Compound	Space group	Case	Functional	Remark	Substitution energy [eV]
monoclinic ordered NbAs0.5P0.5	Pc	Ta substitutional on Nb (next to 1 As and 5 P), site fraction 1/16	DFT-HSE06	doubtful: it includes the strain energy of another functional's geometry	0.17
monoclinic Sr3MgIn	C2/c	Sn substitutional on In, site fraction 1/6	DFT-PBEsol	-	-0.66
ilmenite NiTiO3	R-3	Sc substituting for Ti, 1 in 8	DFT-r2SCAN	not the ground state	1.03
D03 triiron aluminide	-	Ag substitutional on Fe (next to 8 Fe), site fraction 1/24	MACE-MPA-0 (machine-learned potential)	-	1.87
monoclinic Cd2Zn2S3Te	Pm	Cu substitutional on Zn (next to 3 S and 1 Te), site fraction 1/8	DFT-PBEsol	-	1.44
anticotunnite magnesium silicide	-	Cu substitutional on Mg (12-fold site), site fraction 1/16	DFT-HSE06	-	0.33
monoclinic ordered InSe0.125S0.875	Pm	Br substitutional on S (site 1 of 7), site fraction 1/14	r2SCAN+D3(BJ)-ATM	-	0.95
tetragonal CaNbPd6	P4/mmm	Mg substitutional on Ca, site fraction 1/4	DFT-r2SCAN	-	0.16